Compound & Symmetry & Case & Method & Result \\
\hline
ScPS$_4$ & No. 2 & - & r²SCAN+rVV10 & static ε$_r$ 8.7 \\
MoNbBa$_2$O$_6$ & No. 225 & non-spin-polarized & DFT (r2SCAN) & formation energy from the elements -2.87 eV/atom \\
K3Pd7B2 & R-3m & - & DFT (r2SCAN) & total magnetic moment per atom 0.00 μ_B/atom \\
LaNi2Al5 & Immm & - & DFT (r2SCAN) & resistivity ρ at 300 K 11.4 μΩ-cm \\
TaTlCl$_6$ & No. 15 & - & r²SCAN, of the electrons alone, at long wavelengths & birefringence Δn 0.080; refractive index (RI) 2.012 \\
Ni3Ga7 & Im-3m & - & DFT (r2SCAN) & formation energy from the elements -0.31 eV/atom \\
antiperovskite Na$_3$HTe & - & - & DFT (r2SCAN) & m$_h$* along the heaviest direction 0.86 m0; splitting between the top two valence bands at the VBM 1.87 eV; smallest splitting between the lowest and next conduction bands near the conduction band minimum 0.00 eV; minimum splitting between the top two valence bands near the VBM 0.87 eV; hole Fermi surface complexity factor 8.1 \\
TiPbO$_3$ & No. 160 & - & DFT (r2SCAN) & DOS effective mass of electrons m$_{de}$ 5.152 m0; smallest principal value of the conduction-band effective mass tensor 2.00 m0; largest principal value of the conduction-band effective mass tensor 2.28 m0; interband spacing to the next-higher band at the electron band edge 0.18 eV; hole DOS mass 1.54 m0; smallest principal effective mass of holes 0.569 m0 \\